DFT results

BeZn3HgTe5 (space group P1) by SevenNet-l3i5 (machine-learned potential) -> cell volume per atom 29.5 Å^3/atom
PdPt3Au2Zn2 (space group I4mm) by DFT (PBEsol) -> cell volume per atom 14.9 Å^3/atom